K3TeO3F3 (No. 146); r2SCAN; calculated band gap 3.5 eV